[DFT (LDA)] In3Ga3Al2P2As6 [C2] (remark: doubtful: it includes the strain energy of another functional's geometry): energy of mixing from In3AlPAs3 and Ga3AlPAs3 in the Pmm2 structure = 5.039 meV/atom